Simulation summary

When Nb2VAu2 [No. 139] is calculated with DFT (PBEsol), the elastic constant C33 is 259.6 GPa, the elastic constant C44 is 38.17 GPa, the Drude plasma energy (mean over directions) is 4.182 eV, the Drude plasma energy (in the basal plane) is 4.484 eV, the Drude plasma energy (along c) is 3.501 eV and the resistivity times mean free path, ρλ (mean over directions) is 11.31 10⁻¹⁶ Ω m².
We ran r2SCAN+rVV10 on PdNi2Ge4 [No. 166] (+1.5% (0001) biaxial strain) and found that its density of states within about 0.2 eV of the Fermi level is 0.314 states/eV per atom, its energy relative to the unstrained cell is 5.638 meV/atom and its mean in-plane stress, positive in tension is 3.941 GPa.
When CsCaTlF4 [No. 107] is calculated with hybrid DFT (HSE06), the mean electron effective mass is 0.77 electron masses.
We ran DFT (PBEsol) on LaNi3Cu2 [No. 191] (remark: without LO-TO splitting) and found that its highest zone-center phonon frequency is 301 cm⁻¹.